Calculated properties

DFT (PBEsol) predicts that a neutral Ge monovacancy ($\mathrm{V_{Ge}}$) in GaGeSb (#164) (24 atoms per supercell) has an average displacement of first-nearest-neighbor atoms away from the defect site of -0.336 Å and a largest displacement of a host atom of 0.821 Å.

DFT (r2SCAN) predicts that a neutral O monovacancy ($\mathrm{v_{O}}$) (next to 2 Cr and 4 Mg) in Mg$_6$VCrO$_8$ (#123) (32 atoms per supercell) has an average displacement of first-nearest-neighbor atoms away from the defect site of -0.020 Å and a largest displacement of a host atom of 0.120 Å.

DFT (r2SCAN) predicts that a neutral Mo-on-Nb antisite in NbMo5PtAg (Pmm2) (32-atom cell) has an average displacement of first-nearest-neighbor atoms away from the defect site of -0.018 Å and a largest displacement of a host atom of 0.040 Å.

r2SCAN+rVV10 gives a neutral Mo vacancy (site 3 of 3) in WMo3SSe7 (Pm) (24-atom cell) an average displacement of first-nearest-neighbor atoms away from the defect site of 0.015 Å and a largest displacement of a host atom of 0.535 Å.

DFT (r2SCAN) gives a neutral B monovacancy ($\mathrm{V_{B}}$) (site 2 of 6) in Na$_3$B$_{20}$ (#65) (46 atoms per supercell) an average displacement of first-nearest-neighbor atoms away from the defect site of 0.078 Å and a largest displacement of a host atom of 0.154 Å.

DFT (PBEsol) gives a neutral Eu vacancy in Eu2PI (R-3m) (28-atom cell) an average displacement of first-nearest-neighbor atoms away from the defect site of 0.161 Å and a largest displacement of a host atom of 0.162 Å.

DFT (r2SCAN) gives a neutral K monovacancy ($\mathrm{V_{K}}$) in TlSe-type KInS$_2$ (32 atoms per supercell) an average displacement of first-nearest-neighbor atoms away from the defect site of -0.044 Å and a largest displacement of a host atom of 0.447 Å.

DFT (r2SCAN) gives a neutral La monovacancy ($\mathrm{V_{La}}$) (site 3 of 3) in SrLa$_3$Au$_4$ (#123) (32 atoms per supercell) an average displacement of first-nearest-neighbor atoms away from the defect site of 0.222 Å and a largest displacement of a host atom of 0.288 Å.

DFT (PBEsol) predicts that a neutral In vacancy in InBr (Cmcm) (24-atom cell) has an average displacement of first-nearest-neighbor atoms away from the defect site of 0.022 Å and a largest displacement of a host atom of 0.104 Å.

DFT (r2SCAN) predicts that a neutral Sb vacancy in Ba7BiSb2O2 (I4/mmm) (24-atom cell) has an average displacement of first-nearest-neighbor atoms away from the defect site of -0.057 Å and a largest displacement of a host atom of 0.434 Å.

DFT (r2SCAN) gives neutral Cr on the Ti site ($\mathrm{Cr_{Ti}}$) (site 3 of 4) in WTi$_8$CrC$_{10}$ (#12) (40 atoms per supercell) an average displacement of first-nearest-neighbor atoms away from the defect site of -0.019 Å and a largest displacement of a host atom of 0.040 Å.

DFT (r2SCAN) predicts that a neutral P monovacancy ($\mathrm{V_{P}}$) (5-fold site) in Sr$_2$Cu$_4$GeP$_3$ (#115) (40 atoms per supercell) has an average displacement of first-nearest-neighbor atoms away from the defect site of 0.353 Å and a largest displacement of a host atom of 0.363 Å.

hybrid DFT (HSE06) predicts that neutral Pt on the S site ($\mathrm{Pt_{S}}$) (site 5 of 5) in Sn$_2$Pt$_2$S$_7$Te (#8) (24 atoms per supercell) has an average displacement of first-nearest-neighbor atoms away from the defect site of -0.009 Å and a largest displacement of a host atom of 0.117 Å.

DFT (r2SCAN) gives a neutral Ni-on-Cu antisite (next to 4 Al and 8 Cu) in NiCu5Al2 (P4/mmm) (32-atom cell) an average displacement of first-nearest-neighbor atoms away from the defect site of -0.015 Å and a largest displacement of a host atom of 0.048 Å.

DFT (r2SCAN) gives a neutral Cu monovacancy ($\mathrm{V_{Cu}}$) (6-fold site) in AuCu$_2$ (#194) (36 atoms per supercell) (remark: doubtful: the result may have an error that comes from the set-up or the analysis) an average displacement of first-nearest-neighbor atoms away from the defect site of -0.127 Å.

DFT (r2SCAN) predicts that a neutral Ga monovacancy ($\mathrm{V_{Ga}}$) (site 1 of 2) in SrPd$_2$Ga (#166) (48 atoms per supercell) has an average displacement of first-nearest-neighbor atoms away from the defect site of 0.093 Å and a largest displacement of a host atom of 0.119 Å.

DFT (r2SCAN) gives a neutral Te vacancy (site 3 of 3) in SnGe4S2Te3 (Cm) (30-atom cell) an average displacement of first-nearest-neighbor atoms away from the defect site of -0.330 Å and a largest displacement of a host atom of 1.169 Å.

DFT (r2SCAN) gives neutral Ta on the Mg site ($\mathrm{Ta_{Mg}}$) in Mg$_3$TiTa$_3$N$_8$ (#166) (30 atoms per supercell) an average displacement of first-nearest-neighbor atoms away from the defect site of -0.069 Å and a largest displacement of a host atom of 0.113 Å.

DFT (r2SCAN) predicts that a neutral Al vacancy in TiAl2 (I4/mmm) (27-atom cell) has an average displacement of first-nearest-neighbor atoms away from the defect site of -0.006 Å and a largest displacement of a host atom of 0.066 Å.

DFT (r2SCAN) predicts that a neutral Ir-on-Al antisite (site 1 of 2) in ZrTiFe2Ir2Al2 (P-4m2) (32-atom cell) (remark: doubtful) has an average displacement of first-nearest-neighbor atoms away from the defect site of 0.033 Å and a largest displacement of a host atom of 0.074 Å.

DFT (r2SCAN) gives a neutral Cu monovacancy ($\mathrm{V_{Cu}}$) in CaCuZnAl (#160) (32 atoms per supercell) an average displacement of first-nearest-neighbor atoms away from the defect site of -0.020 Å and a largest displacement of a host atom of 0.179 Å.

DFT (r2SCAN) predicts that a neutral Ti monovacancy ($\mathrm{V_{Ti}}$) in Zr$_3$Ti$_3$Ge$_2$Si (#157) (27 atoms per supercell) has an average displacement of first-nearest-neighbor atoms away from the defect site of -0.016 Å and a largest displacement of a host atom of 0.158 Å.

DFT (r2SCAN) gives a neutral Cu-on-Sn antisite (site 2 of 3) in Ni3Au2CuSn6 (P-3m1) (36-atom cell) an average displacement of first-nearest-neighbor atoms away from the defect site of -0.076 Å and a largest displacement of a host atom of 0.139 Å.

hybrid DFT (HSE06) predicts that neutral Sn on the Li site ($\mathrm{Sn_{Li}}$) (site 1 of 2) in wurtz-kesterite Li$_2$CoSnS$_4$ (32 atoms per supercell) has an average displacement of first-nearest-neighbor atoms away from the defect site of 0.310 Å and a largest displacement of a host atom of 0.574 Å.

DFT (r2SCAN) predicts that neutral Te on the In site ($\mathrm{Te_{In}}$) in ordered InTe$_{0.5}$Se$_{0.5}$ (#166) (28 atoms per supercell) has an average displacement of first-nearest-neighbor atoms away from the defect site of 0.132 Å and a largest displacement of a host atom of 0.191 Å.

DFT (r2SCAN) gives a neutral Sc monovacancy ($\mathrm{V_{Sc}}$) (13-fold site) in ordered Sc$_{4.5}$Al$_{1.5}$N (#164) (28 atoms per supercell) an average displacement of first-nearest-neighbor atoms away from the defect site of 0.056 Å and a largest displacement of a host atom of 0.161 Å.

DFT (r2SCAN) gives a neutral Al-on-Cu antisite (11-fold site) in TiCu3Al2 (P63/mmc) (48-atom cell) an average displacement of first-nearest-neighbor atoms away from the defect site of 0.044 Å and a largest displacement of a host atom of 0.281 Å.

r2SCAN+D3(BJ) gives neutral V(S) (site 1 of 6) in HfTiSnS6 (P3m1) (supercell of 36 atoms) an average displacement of first-nearest-neighbor atoms away from the defect site of -0.049 Å and a largest displacement of a host atom of 0.127 Å.

DFT (r2SCAN) gives a neutral Rh monovacancy ($\mathrm{V_{Rh}}$) (site 2 of 3) in Sr$_2$Rh$_4$BiSb$_3$ (#21) (30 atoms per supercell) an average displacement of first-nearest-neighbor atoms away from the defect site of -0.022 Å and a largest displacement of a host atom of 0.108 Å.

hybrid DFT (HSE06) predicts that a neutral O monovacancy ($\mathrm{V_{O}}$) (site 3 of 3) in BaSrGeO$_4$ (#11) (28 atoms per supercell) has an average displacement of first-nearest-neighbor atoms away from the defect site of -0.266 Å and a largest displacement of a host atom of 0.335 Å.

DFT (r2SCAN) gives neutral Sb on the B site ($\mathrm{Sb_{B}}$) (next to 3 P and 1 Sb) in GaB$_2$P$_2$Sb (#156) (24 atoms per supercell) an average displacement of first-nearest-neighbor atoms away from the defect site of 0.398 Å and a largest displacement of a host atom of 0.456 Å.

DFT (r2SCAN) gives a neutral B-on-Ni antisite in Ni6BSn2 (Fm-3m) (36-atom cell) an average displacement of first-nearest-neighbor atoms away from the defect site of -0.904 Å and a largest displacement of a host atom of 0.904 Å.